First-principles data

[Hf(C2H5NO2)(OH)2(H2O)3]²⁺(aq) ⇌ [Hf(C2H4NO2)(OH)2(H2O)3]⁺(aq) + H⁺(aq), ligand, in any protonation state: glycinate by LC-ωPBE-D3(BJ)/SMD//B3LYP-D4 with no outer waters and a literature proton hydration energy (remark: the same calculation in ωB97M-V/SMD missed its lab check; the method's mean absolute error on like measurements is 4.1 log units) => dissociation constant (pKa, 25 °C) 1.7
the aqueous equilibrium [Pb(C2H5O7P2)(H2O)3]⁻ ⇌ [Pb(C2H4O7P2)(H2O)]²⁻ + 2 H2O + H⁺, ligand, in any protonation state: 1-hydroxyethane-1,1-diphosphonate by r2SCAN-D4/SMD//B3LYP-D4 with 12 explicit outer waters (remark: the same calculation in ωB97M-V/SMD missed its lab check; the method's mean absolute error on like measurements is 2.6 log units) => dissociation constant (pKa, 25 °C) 1.7